DFT results

formula	symmetry	case	functional	result
NiAs-type aluminium phosphide	P6₃/mmc, hexagonal	-	r2SCAN	DOS within ~0.4 eV of EF 0.152 states/eV per atom
CaLa2SnN	P2/m	S substituting for N, 1 in 6	HSE06	DOS within ~0.4 eV of EF 0.429 states/eV per atom
RaCrS₂	P4/nmm, tetragonal	-	PBEsol	DOS within ~0.4 eV of EF 0.229 states/eV per atom; degree of spin polarisation around EF 65.92 %; maximum spin magnetic moment on a single atom 3.279 μB
TaTi₄C₅	I4/m, tetragonal	Si at the C position (Si_C) (next to 2 Ta and 4 Ti), 1 out of 15	r2SCAN	DOS within ~0.4 eV of EF 0.219 states/eV per atom
Ca2ZnNAs	P4/mmm	-	r2SCAN+SOC	DOS within ~0.4 eV of EF 0.090 states/eV per atom
FePtNi₄	P2/m, monoclinic	-	PBEsol	DOS within ~0.4 eV of EF 1.077 states/eV per atom; degree of spin polarisation around EF -56.27 %; isotropic shear modulus μ (Hill approximation) 103.4 GPa; VRH Young's modulus 269.4 GPa; maximum spin magnetic moment on a single atom 2.952 μB; isotropic Poisson ratio (VRH) 0.303
Sc4Ir2PdZn	R-3m	-	PBEsol	DOS within ~0.4 eV of EF 0.565 states/eV per atom
TbAl2	Fd-3m	-	r2SCAN	DOS within ~0.4 eV of EF 1.612 states/eV per atom; degree of spin polarisation around EF -75.03 %; maximum spin magnetic moment on a single atom 6.008 μB